First-principles data

crystal  symmetry  method  result
RhAsO$_4$  I4$_1$md, no. 109  r²SCAN  density ρ 6.70 g/cm³; energy relative to competing phases -7 meV/atom; cohesive energy (E$_{coh}$) 4.39 eV/atom
CdZrO$_3$  Pnma, no. 62  r²SCAN+rVV10  volume 13 Å3/atom
Bi2SiO5  Cmcm  r²SCAN  volume 14 Å3/atom
CaNb$_2$O$_3$(PO$_4$)$_2$  C2/c, no. 15  r²SCAN  volume 13 Å3/atom